α-CoO$_6$V$_2$
functional: r²SCAN+U
elastic constant (C46): -6.3 GPa

L12 In$_3$U
functional: r2SCAN meta-GGA
nearest neighbours (U–In): 3.27 Å

Li2In2Te3S [C2]
functional: r²SCAN+rVV10
mean Bader charge (Li): 0.88 e
mean Bader charge (In): 0.97 e
mean Bader charge (Te): -0.84 e
mean Bader charge (S): -1.17 e

Am$_2$MgO$_6$V [C2/m, #12]
functional: r²SCAN+U
magnetisation: 1.31 T